Simulation summary

| Compound | Case | Theory | Remark | H − H(separated reactants) at 298 K [kJ/mol] |
|---|---|---|---|---|
| CoCl$_{2}$···CH$_{4}$ precursor complex on the gas-phase oxidative-addition pathway to CoH(CH$_{3}$)Cl$_{2}$ | total spin 3/2 | PBE0-D3(BJ)//ωB97X-D3(BJ) | not checked against measurements | -10.7 |
| intermediate in the gas-phase exchange of ligands between PtCl2(CO)2 and GeH4 to give PtHCl(CO)2 and GeH3Cl | on the singlet surface, with no reacting bonds present except the existing Pt–Cl and the new Pt–H | PW6B95-D3(BJ)//ωB97X-D3(BJ) | not checked against measurements | 33.9 |
| the reactant complex of the gas-phase protolysis Cu(hfac)(vtms) + CH3OH → Cu(CH3O)(vtms) + Hhfac | singlet; Hhfac: hexafluoroacetylacetone (enol), hfac: hexafluoroacetylacetonate, vtms: vinyltrimethylsilane, SiC5H12 | PW6B95-D3(BJ)//ωB97X-D3(BJ) | not checked against measurements | -28.0 |
| product complex of the gas-phase protolysis NiCp2 + HBr → NiCpBr + CpH | on the triplet surface | ωB97M-V//ωB97X-D3(BJ) | not checked against measurements | -42.0 |
| the product complex of the gas-phase ligand exchange VCl4 + Zn(C2H5)2 → V(C2H5)Cl3 + Zn(C2H5)Cl | doublet | PBE0-D3(BJ)//ωB97X-D3(BJ) | not checked against measurements | -99.6 |
| initial complex of SiH$_{3}$Br with AlH$_{3}$ on the gas-phase ligand-exchange pathway to SiH$_{4}$ + AlH$_{2}$Br | singlet spin state | PW6B95-D3(BJ)//ωB97X-D3(BJ) | not checked against measurements | -36.6 |
| product complex of the gas-phase abstraction Sc(Me-amd)3 + OH → Sc(CH3NC(CH3)NCH2)(Me-amd)2 + H2O | doublet; Me-amd: N,N'-dimethylacetamidinate | PW6B95-D3(BJ)//ωB97X-D3(BJ) | not checked against measurements | -177.5 |
| intermediate in the gas-phase exchange of ligands between RhCl(PF3)2 and SiH(CH3)3 to give RhH(PF3)2 and SiCl(CH3)3 | on the singlet surface, with no reacting bonds present except the existing Rh–Cl and the new Rh–H | PBE0-D3(BJ)//ωB97X-D3(BJ) | not checked against measurements | -100.4 |
| the reactant complex of the gas-phase protolysis Nb(NH2)Cl4 + NH3 → Nb(NH2)2Cl3 + HCl | singlet | r2SCAN-D4//ωB97X-D3(BJ) | not checked against measurements | -82.5 |
| initial complex of CrO$_{2}$Cl$_{2}$ with AlI$_{3}$ on the gas-phase ligand-exchange pathway to CrO$_{2}$ClI + AlClI$_{2}$ | singlet spin state | ωB97M-V//ωB97X-D3(BJ) | not checked against measurements | -54.5 |
| intermediate formed when MoBr$_{4}$ undergoes gas-phase ligand exchange with BCl$_{3}$ to yield MoBr$_{3}$Cl and BBrCl$_{2}$ | total spin 1, having the pre-existing bonds as well as the new ones | PW6B95-D3(BJ)//ωB97X-D3(BJ) | not checked against measurements | 12.4 |
| the reactant complex of the gas-phase insertion SiH(N(CH3)2)3 + SiF2 → CH3N(CH3)Si(N(CH3)2)(SiHF2)N(CH3)CH3 | singlet | r2SCAN-D4//ωB97X-D3(BJ) | not checked against measurements | -71.7 |